Task: estimate the r²SCAN molecular dynamics result for the recoil ejection of SiCl from the surface of p(2×2)-reconstructed Si(100) slab (initially adsorbate-free, tilted dimers) with HCl added at an areal density of 3.4 nm⁻² (1.18 nm² cell, 0 K, one simulation of a 10.13 eV kick along the outward normal to the whole SiCl unit, which is anchored by 3 Si-Si bonds and whose Si sits 1.95 Å below the top atom).
Answer: ΔPE at 111.53 fs 7.85 eV and ΔPE at 142.33 fs 8.11 eV